DFT results

Formula	Space group	Functional	Result
Y6FeSe2	P-62m	r2SCAN	N_4d(E_F) of Y in states/(eV·Y atom) 0.72; N_3d(E_F) of Fe in states/(eV·Fe atom) 0.58; N_4p(E_F) of Se in states/(eV·Se atom) 0.051
Cs3Ag2PbCl9	P-3m1	r2SCAN+rVV10	N_4d(E_F) of Ag in states/(eV·Ag atom) 0.75; N_6s(E_F) of Pb in states/(eV·Pb atom) 0.20; N_6p(E_F) of Pb in states/(eV·Pb atom) 0.069; N_3p(E_F) of Cl in states/(eV·Cl atom) 0.29
MgMn2Au8	C2/m	r2SCAN	N_3d(E_F) of Mn in states/(eV·Mn atom) 0.30; N_5d(E_F) of Au in states/(eV·Au atom) 0.060
La2Y4Ge3O2	I4/mmm	r2SCAN	N_5d(E_F) of La in states/(eV·La atom) 0.65; N_4f(E_F) of La in states/(eV·La atom) 0.083; N_4d(E_F) of Y in states/(eV·Y atom) 0.62; N_4s(E_F) of Ge in states/(eV·Ge atom) 0.005; N_4p(E_F) of Ge in states/(eV·Ge atom) 0.18; N_2p(E_F) of O in states/(eV·O atom) 0.026
RhPdGe2	P21/m	r2SCAN	N_4d(E_F) of Rh in states/(eV·Rh atom) 0.44; N_4d(E_F) of Pd in states/(eV·Pd atom) 0.27; N_4s(E_F) of Ge in states/(eV·Ge atom) 0.046; N_4p(E_F) of Ge in states/(eV·Ge atom) 0.23
Sr2CaCu3O6	P4/mmm	r2SCAN+U	N_4d(E_F) of Sr in states/(eV·Sr atom) 0.032; N_3d(E_F) of Ca in states/(eV·Ca atom) 0.003; N_3d(E_F) of Cu in states/(eV·Cu atom) 0.35; N_2p(E_F) of O in states/(eV·O atom) 0.29
TlCrSeO6	P312	r2SCAN	N_6s(E_F) of Tl in states/(eV·Tl atom) 0.003; N_6p(E_F) of Tl in states/(eV·Tl atom) 0.002; N_3d(E_F) of Cr in states/(eV·Cr atom) 0.19; N_4p(E_F) of Se in states/(eV·Se atom) 0.003; N_2p(E_F) of O in states/(eV·O atom) 0.017
La4PTe3	I4/mmm	r2SCAN+rVV10	N_5d(E_F) of La in states/(eV·La atom) 0.73; N_4f(E_F) of La in states/(eV·La atom) 0.14; N_3p(E_F) of P in states/(eV·P atom) 0.070; N_5s(E_F) of Te in states/(eV·Te atom) 0.003; N_5p(E_F) of Te in states/(eV·Te atom) 0.055
LaAg2Au2	I4/mmm	r2SCAN	N_5d(E_F) of La in states/(eV·La atom) 0.79; N_4f(E_F) of La in states/(eV·La atom) 0.094; N_4d(E_F) of Ag in states/(eV·Ag atom) 0.040; N_5d(E_F) of Au in states/(eV·Au atom) 0.061
Nb3V3Sb2	R32	r2SCAN	N_4d(E_F) of Nb in states/(eV·Nb atom) 0.34; N_3d(E_F) of V in states/(eV·V atom) 0.71; N_5s(E_F) of Sb in states/(eV·Sb atom) 0.003; N_5p(E_F) of Sb in states/(eV·Sb atom) 0.021
YNb2O6	C2/m	r2SCAN	N_4d(E_F) of Y in states/(eV·Y atom) 0.026; N_4d(E_F) of Nb in states/(eV·Nb atom) 0.58; N_2p(E_F) of O in states/(eV·O atom) 0.039
Sc5Sn3P	P63/mcm	r2SCAN	N_3d(E_F) of Sc in states/(eV·Sc atom) 0.51; N_5s(E_F) of Sn in states/(eV·Sn atom) 0.006; N_5p(E_F) of Sn in states/(eV·Sn atom) 0.14; N_3p(E_F) of P in states/(eV·P atom) 0.18